PET-OMat-S (machine-learned potential) run on BiSb3Te6, neutral antisite Sb on the Te sublattice (site 4 of 6) in a sheet, 20-atom cell, from the pure elements finished: energy of formation = 1.0 eV